First-principles data

| Crystal | Space group | Functional | ρλ product along the least favorable axis [×10⁻¹⁶ Ω m²] | Transport spin polarization [%] |
|---|---|---|---|---|
| UCoAs2 | P4/nmm | r2SCAN | 82.7 | -67 |